{"compound": "InB4P4Sb", "space_group": "R3m", "method": "DFT-LDA", "density of states within about 0.2 eV of the Fermi energy [states/eV per atom]": 0.164}
{"compound": "YCrO3", "space_group": "Pnma", "method": "r2SCAN meta-GGA", "remark": "not the ground state", "average volume per atom [A^3/atom]": 11.0}
{"compound": "ZrTa3C4", "space_group": "Pm-3m", "system": "at the lattice parameters of Ta3MoC4", "method": "HSE06 hybrid DFT", "density of states within about 0.2 eV of the Fermi energy [states/eV per atom]": 0.211}
{"compound": "La2W2C3", "space_group": "C2/m", "method": "SevenNet-l3i5 (machine-learned potential)", "frequency of the lowest Γ-point optical mode (negative values denote imaginary frequencies) [cm-1]": 93.24}
{"compound": "U2Ir2Ga", "space_group": "P4/mbm", "method": "PET-OMat-S (machine-learned potential)", "average volume per atom [A^3/atom]": 19.9}
{"compound": "CsTaCl6", "space_group": "F-43m", "method": "DFT-LDA", "remark": "doubtful", "hole effective mass mh* harmonically averaged over directions [m_0]": 1.399}
{"compound": "CuAl2PSe2", "space_group": "I-4m2", "method": "HSE06 hybrid DFT", "average volume per atom [A^3/atom]": 21.4}
{"compound": "MnFe2Al3", "space_group": "Cmmm", "method": "PET-OMat-S (machine-learned potential)", "average volume per atom [A^3/atom]": 12.2}